Simulation summary

According to PBEsol, In_Li (next to 4 Bi and 4 Li) in cubic lithium bismuthide (doped with 2.08% indium) (remark: doubtful: the moment doesn't fit the electron count, so bands are partly filled on this k-mesh) has a total magnetization of the cell of 0.747 μ_B and a highest spin moment of any atom of 0.068 μ_B.